MnFe3Al (P21/c) was studied in r²SCAN, where its formation energy equals -0.09 eV/atom. V₃AlSr₆Ba₂O₁₆ (P1̄) was studied in r2SCAN+U, where its formation energy equals -3.03 eV/atom. Within r2SCAN+rVV10, GaAl4As5 (I-4) is found to have a formation energy of -0.57 eV/atom. Within r2SCAN0, VHf₇Al₁₅BeO₄₀ (P1) is found to have a formation energy of -3.38 eV/atom. Within r²SCAN, AuPd₃S₄ (P2/m) is found to have a formation energy of -0.35 eV/atom. RuSi64 (P-43m) was studied in r²SCAN, where its formation energy equals 0.02 eV/atom. Experiment gives AlB2 (P6/mmm) a formation enthalpy of -67 kJ/mol (hexagonal). aluminium diboride (P6/mmm) was studied in r²SCAN, where its formation energy equals -0.05 eV/atom. Within r2SCAN+rVV10, MnSrSi (P4/nmm) is found to have a formation energy of -0.47 eV/atom. Pt₃NiW₂ (Pmmm) was studied in r²SCAN, where its formation energy equals -0.26 eV/atom. PaLi₂Br₆ (Pnnm) was studied in r2SCAN+rVV10, where its formation energy equals -1.71 eV/atom. Within r2SCAN+rVV10, Sr3Cu2Sn2P4 (R-3m) is found to have a formation energy of -0.81 eV/atom. BiSO₃F (P2₁/m) was studied in r2SCAN+rVV10, where its formation energy equals -1.58 eV/atom. Within r²SCAN, CaBeBCN (P4/mbm) is found to have a formation energy of -0.84 eV/atom. ZrGeSb (P4/nmm) was studied in r²SCAN, where its formation energy equals -0.65 eV/atom. Tc₂Mo₂Ti₃ (Cmcm) was studied in r²SCAN, where its formation energy equals -0.35 eV/atom. Within r²SCAN, Sr3TiO5 (P4/mmm) is found to have a formation energy of -3.25 eV/atom.